DFT results

Q: What does DFT-HSE06 give for CsKNaUCl6 [F-43m]?
A: The magnetic moment is 0.3 μB per atom.